{"compound": "P6₃/mmc La(0001) on P-3m1 CaMg₂Bi₂(0001)", "method": "r2SCAN+rVV10 with HSE06 band edges", "remark": "this method failed a lab check: a barrier's change between two metals on one substrate", "Schottky barrier height for electrons [eV]": 0.406}
{"compound": "Mo(110) on BaWO4(101) (scheelite structure)", "method": "r2SCAN+rVV10 with HSE06 band edges", "Schottky barrier height for electrons [eV]": 1.84}
{"compound": "Fd-3m PrMg₂(111) on Pn-3m Cu₂O(111)", "method": "r2SCAN+rVV10 with HSE06 band edges", "remark": "this method failed a lab check: a barrier's change between two metals on one substrate; 4f levels left out", "Schottky barrier height for electrons [eV]": 0.330, "Schottky barrier height for holes [eV]": 1.62}
{"compound": "Al(111) deposited on Al₂O₃(11−20) (corundum structure)", "method": "r2SCAN+rVV10 with HSE06 band edges", "Schottky barrier height for electrons [eV]": 2.72, "experimental value": "Al on Al2O3: Schottky barrier for electrons 1.49 eV (film, glow-discharge-grown oxide in Al-Al2O3-Al junction, lower-barrier interface, photoemission)"}
{"compound": "Fm-3m Pt(111) on R-3m Ca₂PI(0001)", "method": "r2SCAN+rVV10 with HSE06 band edges", "remark": "this method failed a lab check: a barrier's change between two metals on one substrate", "Schottky barrier height for electrons [eV]": 1.76, "Schottky barrier height for holes [eV]": 0.567}
{"compound": "Mo(110) on InTaO4(010) (wolframite structure)", "method": "r2SCAN+rVV10 with HSE06 band edges", "Schottky barrier height for electrons [eV]": 1.07}
{"compound": "R-3m PdCoO₂(0001) on P2₁3 RuSi(100)", "method": "r2SCAN+rVV10 with HSE06 band edges", "remark": "this method failed a lab check: a barrier's change between two metals on one substrate", "Schottky barrier height for electrons [eV]": 0.419, "Schottky barrier height for holes [eV]": 0.277}
{"compound": "P21/c MoO2(100) on C2/m Ca3V2O8(100), fit 2", "method": "r2SCAN+rVV10 with HSE06 band edges", "remark": "this method failed a lab check: a barrier's change between two metals on one substrate", "Schottky barrier height for electrons [eV]": 0.625, "Schottky barrier height for holes [eV]": 4.38}